Computed values

When O on As's site at the perfect screw dislocation in cubic gallium monoarsenide (F-43m) (Burgers vector 1/2⟨110⟩, line along ⟨110⟩, core structure: glide set, reconstructed with a double period, one defect per 16.0 Å of line) is calculated with r²SCAN (remark: not checked against measurements), the ε(+1/-1) − E_VBM,bulk at the core is 0.25 eV and the Fermi level above the bulk VBM at which the defect in the bulk changes between charge states +1 and -1 is 0.72 eV. When O on C's site at the Si core of the 90° Shockley partial in cubic carborundum (F-43m) (Burgers vector 1/6⟨112⟩, line along ⟨110⟩, glide plane (111), core structure: glide set, with the double-period reconstruction, one defect per 12.3 Å of line) is calculated with r²SCAN (remark: not checked against measurements), the ε(+2/+1) − E_VBM,bulk at the core is 1.15 eV, the ε(+1/0) − E_VBM,bulk at the core is 1.24 eV, the Fermi level above the bulk VBM at which the defect in the bulk changes between charge states +2 and +1 is 1.43 eV and the Fermi level above the bulk VBM at which the defect in the bulk changes between charge states +1 and 0 is 1.69 eV.